First-principles data

With MACE-MPA-0 (machine-learned potential), we obtain for Ca2LuAu7P3 (space group I-4m2, #119) (remark: without LO-TO splitting) a maximum zone-center phonon frequency (no LO-TO splitting) of 281 1/cm. Calculations on Zr8Mo (space group I4/mmm, #139) with GGA-PBEsol (remark: without LO-TO splitting) yield a maximum zone-center phonon frequency (no LO-TO splitting) of 188 1/cm. Calculations on Zr6AuBi2 (space group P-62m, #189) with GGA-PBEsol (remark: without LO-TO splitting) yield a maximum zone-center phonon frequency (no LO-TO splitting) of 203 1/cm. With GGA-PBEsol, we obtain for BaLa2Fe (space group R-3m, #166) (remark: without LO-TO splitting) a maximum zone-center phonon frequency (no LO-TO splitting) of 124 1/cm. Calculations on MgScPdNi (space group F-43m) with r²SCAN (remark: without LO-TO splitting) yield a maximum zone-center phonon frequency (no LO-TO splitting) of 288 1/cm. Calculations on tetrafluorobenzene (C6H2F4) (space group P2_1/c, #14) with HSE06+D3(BJ) (remark: without LO-TO splitting) yield a maximum zone-center phonon frequency (no LO-TO splitting) of 3251 1/cm. Calculations on MgCdHg2Se4 (space group P4mm, #99) with PET-MAD-S 1.6 (machine-learned potential) (remark: without LO-TO splitting) yield a maximum zone-center phonon frequency (no LO-TO splitting) of 210 1/cm. Calculations on Ba2SrGaO (space group P4/mmm, #123) with GGA-PBEsol (remark: without LO-TO splitting) yield a maximum zone-center phonon frequency (no LO-TO splitting) of 246 1/cm.